Computed values

cubic In3RuY (Pm-3m)
functional: r2SCAN+SOC
near-Fermi-level density of states (DOS, window half-width ≈ 0.4 eV): 0.409 states/eV per atom

tetragonal ordered Mg0.5Zn0.5Sc (P4/mmm), Sc_Mg⁰ defect, 32-atom cell, from the pure elements
functional: PET-OMat-S (machine-learned potential)
ΔEf: 0.48 eV

Hf2VC3 (I4/mmm), B substituting for C (next to 2 Hf and 4 V), 1 in 15
functional: r²SCAN
near-Fermi-level density of states (DOS, window half-width ≈ 0.4 eV): 0.314 states/eV per atom

MnBiS2Br (C2/m), (100) surface, 6.2 Å film
functional: HSE
remark: not the ground state
surface energy σ: 0.37 J/m²